Computed values

Br₃Cl₅Mo₂O₂ in No. 1 by r2SCAN+rVV10 -> alloy formation enthalpy from the I4 parent compounds MoOBr₄ and MoOCl₄ 3.026 meV/atom